Be2SbO3F (space group R3) | r2SCAN+rVV10 | crystallographic density Dx 4.16 g/cm^3 | energy relative to competing phases 57 meV atom⁻¹ | cohesive energy Ec 5.37 eV/atom
inverse Heusler Fe2RhGe | r2SCAN meta-GGA | crystallographic density Dx 9.39 g/cm^3 | energy relative to competing phases 62 meV atom⁻¹ | cohesive energy Ec 4.88 eV/atom | density of states at the Fermi level 0.56 per eV per atom
GaSbO3 (space group R-3) | r2SCAN+rVV10 | crystallographic density Dx 5.43 g/cm^3 | cohesive energy Ec 4.65 eV/atom
Ti4GaB6 (space group P-6m2, No. 187) | r2SCAN meta-GGA | crystallographic density Dx 4.91 g/cm^3 | energy relative to competing phases 7 meV atom⁻¹ | cohesive energy Ec 6.34 eV/atom | density of states at the Fermi level 0.18 per eV per atom
GaZr2MoN5 (space group P1, No. 1), no spin | r2SCAN meta-GGA | crystallographic density Dx 6.28 g/cm^3 | cohesive energy Ec 6.05 eV/atom
Nb4SiC3 (space group P63/mmc) | r2SCAN meta-GGA | crystallographic density Dx 7.19 g/cm^3 | energy relative to competing phases 57 meV atom⁻¹ | cohesive energy Ec 7.27 eV/atom | density of states at the Fermi level 0.45 per eV per atom
PdNbO4 (space group Imm2, No. 44) | r2SCAN meta-GGA | crystallographic density Dx 4.97 g/cm^3 | energy relative to competing phases 179 meV atom⁻¹ | cohesive energy Ec 5.37 eV/atom | density of states at the Fermi level 0.14 per eV per atom
Ti5Co8Rh2In5 (space group I4/mmm, No. 139) | r2SCAN meta-GGA | crystallographic density Dx 8.64 g/cm^3 | energy relative to competing phases 4 meV atom⁻¹ | cohesive energy Ec 4.57 eV/atom | density of states at the Fermi level 0.28 per eV per atom
Nb2Mn3Zn (space group P63/mmc) | r2SCAN meta-GGA | crystallographic density Dx 7.76 g/cm^3 | energy relative to competing phases 30 meV atom⁻¹ | cohesive energy Ec 4.07 eV/atom | density of states at the Fermi level 0.72 per eV per atom
CaNb6Ga (space group I4/mmm, No. 139) | r2SCAN meta-GGA | crystallographic density Dx 6.98 g/cm^3 | energy relative to competing phases 61 meV atom⁻¹ | cohesive energy Ec 5.53 eV/atom | density of states at the Fermi level 1.08 per eV per atom
Ag2HfTiO5 (space group Cmcm) | r2SCAN meta-GGA | crystallographic density Dx 6.33 g/cm^3 | energy relative to competing phases 125 meV atom⁻¹ | cohesive energy Ec 5.74 eV/atom
Li2Cu2O3 (space group C2/c) | r2SCAN meta-GGA | crystallographic density Dx 4.54 g/cm^3 | energy relative to competing phases 83 meV atom⁻¹ | cohesive energy Ec 4.03 eV/atom
CoIrO3 (space group P-421m, No. 113) | r2SCAN+U | crystallographic density Dx 8.91 g/cm^3 | energy relative to competing phases 160 meV atom⁻¹ | density of states at the Fermi level 0.30 per eV per atom
CaZn2O3 (space group Cmc21, No. 36) | r2SCAN meta-GGA | crystallographic density Dx 4.55 g/cm^3 | energy relative to competing phases 45 meV atom⁻¹ | cohesive energy Ec 4.38 eV/atom
Sc8FeRu3Cd4 (space group Pm-3m, No. 221) | r2SCAN meta-GGA | crystallographic density Dx 6.48 g/cm^3 | energy relative to competing phases 64 meV atom⁻¹ | cohesive energy Ec 4.15 eV/atom | density of states at the Fermi level 0.50 per eV per atom
ZnSn2SiO5 (space group P21, No. 4) | r2SCAN+rVV10 | crystallographic density Dx 4.97 g/cm^3 | energy relative to competing phases 173 meV atom⁻¹ | cohesive energy Ec 4.95 eV/atom